dibasic strontium phosphate [P1] was studied in DD-r2SCANH with spin-orbit coupling, where its calculated bandgap equals 9.49 eV.
Within DD-r2SCANH with spin-orbit coupling, CaLaH5 [P4/mmm] is found to have a calculated bandgap of 1.96 eV.
MnVReO₇ [R3] was studied in DFT-r2SCAN, where its calculated bandgap equals 1.23 eV.
KTlTe₂ [I4/mcm] was studied in DFT-HSE06, where its calculated bandgap equals 0.61 eV.